Calculated properties

LDA predicts that MgVGe (P4/nmm, tetragonal) has a N(E) within ~0.2 eV of EF of 0.515 states/eV per atom.
MS2 gives Y3AlO (Pm-3m) a N(E) within ~0.2 eV of EF of 0.582 states/eV per atom.
HSE06 predicts that Y3Au2Ga (P4/mmm, tetragonal) has a N(E) within ~0.2 eV of EF of 0.435 states/eV per atom.
LDA (VWN) predicts that AgCuSb (F-43m, cubic) has a N(E) within ~0.2 eV of EF of 0.339 states/eV per atom and a mean magnitude of the group velocity on the Fermi surface of 9.908 10⁵ m/s.
LDA predicts that W3Nb (Pm-3n) (remark: doubtful) has a N(E) within ~0.2 eV of EF of 0.667 states/eV per atom.
PBEsol gives Lu2Co2Al (Immm, orthorhombic) a N(E) within ~0.2 eV of EF of 0.748 states/eV per atom, a GH of 43.21 GPa, a VRH-averaged elastic modulus E of 115.1 GPa, a Poisson's ratio νH in the Hill approximation of 0.332, a longitudinal wave speed cL in a polycrystal of 4.187 km s⁻¹ and a polycrystalline transverse sound velocity of 2.099 km s⁻¹.
TM predicts that Mg6Pd2Cu (P-3m1, trigonal) has a N(E) within ~0.2 eV of EF of 0.367 states/eV per atom.
HSE06 predicts that MgFePt2 (P4/mmm, tetragonal) (+1% biaxial strain in the (001) plane, other dimensions held) has a N(E) within ~0.2 eV of EF of 0.231 states/eV per atom, a spin polarization near the Fermi level of -25.53 %, a largest on-site spin moment of 3.714 Bohr magnetons, a strain energy per atom of 3.161 meV per atom and a mean in-plane stress σ∥ (positive = tensile) of 3.234 GPa.